monoclinic HfO2 (space group P21/c), Y on Hf's site next to interstitial Cu, charge +2; DFT (r2SCAN) (remark: such values missed their lab check, which had only other elements); Hf 4f binding energy shift relative to defect-free bulk in the initial-state approximation (single atom 2.8 Å from the defect centre) 0.50 eV; Hf 4f binding energy shift relative to defect-free bulk in the initial-state approximation (single atom 3.2 Å from the defect centre) 0.51 eV; Hf 4f binding energy shift relative to defect-free bulk in the initial-state approximation (single atom 4.5 Å from the defect centre) 0.63 eV